Simulation summary

Calculations on Li_Si in 3C-CSi (charge -1, 2 unpaired electrons, no free-carrier scattering, 1e20 defects/cm³) with PBEsol (partly with r²SCAN force constants) + T-matrix and Boltzmann transport (remark: the same calculation in r2SCAN missed its lab check on dopants that give free carriers; leaves out scattering by the defect's spin or reorientation; rough, as its electronic state depends on the k-points; sensitive to a small gap between the defect's levels) yield an average defect scattering rate of 2 THz phonons from mass contrast alone of 0.041 ns⁻¹, an average defect scattering rate of 3 THz phonons from mass contrast alone of 0.21 ns⁻¹, an average defect scattering rate of 4 THz phonons from mass contrast alone of 0.67 ns⁻¹, an average defect scattering rate of 6 THz phonons from mass contrast alone of 3.5 ns⁻¹, an average defect scattering rate of 8 THz phonons from mass contrast alone of 14 ns⁻¹ and an average defect scattering rate of 12 THz phonons from mass contrast alone of 84 ns⁻¹.

With PBEsol (partly with r²SCAN force constants) + T-matrix and Boltzmann transport, we obtain for Si_O in zinc indium gallium oxide ZnInGaO4 (R3m, rhombohedral) (ordered model, (1 Zn + 3 In)-coordinated O site, charge +4, Si relaxed off the site, like an interstitial beside a vacancy, no free-carrier scattering, 1e20 defects/cm³) (remark: the same calculation in r2SCAN missed its lab check on dopants that give free carriers; the real, disordered material conducts heat much less well; rough, as an atom is too loosely held to be harmonic) an average defect scattering rate of 0.5 THz phonons from mass contrast alone of 0.00019 ns⁻¹, an average defect scattering rate of 1 THz phonons from mass contrast alone of 0.0029 ns⁻¹, an average defect scattering rate of 1.5 THz phonons from mass contrast alone of 0.013 ns⁻¹, an average defect scattering rate of 2 THz phonons from mass contrast alone of 0.036 ns⁻¹, an average defect scattering rate of 3 THz phonons from mass contrast alone of 0.19 ns⁻¹ and an average defect scattering rate of 4 THz phonons from mass contrast alone of 0.49 ns⁻¹.

Calculations on W on C's site in C (Fd-3m) (charge -1, 1 unpaired electron, no free-carrier scattering, 1e20 defects/cm³) with HSE06 (partly with r²SCAN force constants) + T-matrix and Boltzmann transport (remark: the same calculation in r2SCAN missed its lab check on dopants that give free carriers; leaves out scattering by the defect's spin or reorientation; rough, as its electronic state depends on the k-points; the force constants are rough) yield an average defect scattering rate of 4 THz phonons from mass contrast alone of 24 ns⁻¹, an average defect scattering rate of 6 THz phonons from mass contrast alone of 1300 ns⁻¹, an average defect scattering rate of 8 THz phonons from mass contrast alone of 270 ns⁻¹, an average defect scattering rate of 12 THz phonons from mass contrast alone of 78 ns⁻¹, an average defect scattering rate of 16 THz phonons from mass contrast alone of 55 ns⁻¹ and an average defect scattering rate of 24 THz phonons from mass contrast alone of 75 ns⁻¹.

With PBEsol (partly with r²SCAN force constants) + T-matrix and Boltzmann transport, we obtain for S_O in β-Ga2O3 (C2/m, monoclinic) (threefold (two octahedral Ga neighbors) O site, charge +2, S relaxed off the site, no free-carrier scattering, 1e20 defects/cm³) (remark: the same calculation in r2SCAN missed its lab check on dopants that give free carriers) an average defect scattering rate of 1.5 THz phonons from mass contrast alone of 0.024 ns⁻¹, an average defect scattering rate of 2 THz phonons from mass contrast alone of 0.090 ns⁻¹, an average defect scattering rate of 3 THz phonons from mass contrast alone of 0.36 ns⁻¹, an average defect scattering rate of 4 THz phonons from mass contrast alone of 4.3 ns⁻¹ and an average defect scattering rate of 6 THz phonons from mass contrast alone of 14 ns⁻¹.

Calculations on Ir_Si in diamond cubic Si (Fd-3m, cubic) (charge -1, no free-carrier scattering, 1e20 defects/cm³) with r²SCAN + T-matrix and Boltzmann transport (remark: this method missed its lab check on dopants that give free carriers; rough, as its electronic state depends on the k-points) yield an average defect scattering rate of 1 THz phonons from mass contrast alone of 1.2 ns⁻¹, an average defect scattering rate of 1.5 THz phonons from mass contrast alone of 11 ns⁻¹, an average defect scattering rate of 2 THz phonons from mass contrast alone of 120 ns⁻¹, an average defect scattering rate of 3 THz phonons from mass contrast alone of 160 ns⁻¹, an average defect scattering rate of 4 THz phonons from mass contrast alone of 77 ns⁻¹ and an average defect scattering rate of 6 THz phonons from mass contrast alone of 74 ns⁻¹.